{"compound": "V_O close to the interface in SiO2/Si(001) model 2", "system": "1.4 Å into the Si from interface 1, total charge 0, reaction: Si-Si + H2S → Si-SH + H-Si", "method": "r²SCAN + harmonic transition-state theory", "remark": "one path at one site in one model; may include a change elsewhere in the stack; only H's modes are counted; no tunnelling; not checked against measurements", "hydrogen-to-deuterium isotope effect on the forward reaction rate at 125 °C": 3.0, "hydrogen-to-deuterium isotope effect on the forward reaction rate at 400 °C": 2.0, "kr,H/kr,D at 125 °C": 2.4, "kr,H/kr,D at 400 °C": 1.8}
{"compound": "an O vacancy near the interface of amorphous SiO2 on amorphous InGaZnO4 (model 2)", "system": "0.5 Å into the amorphous InGaZnO4 from interface 2, total charge 0, reaction: the O vacancy + H2 → 2 H on its cations", "method": "r²SCAN + harmonic transition-state theory", "remark": "one path at one site in one model; only H's modes are counted; no tunnelling; not checked against measurements", "hydrogen-to-deuterium isotope effect on the forward reaction rate at 125 °C": 2.6, "hydrogen-to-deuterium isotope effect on the forward reaction rate at 400 °C": 2.3, "kr,H/kr,D at 125 °C": 2.0, "kr,H/kr,D at 400 °C": 1.7}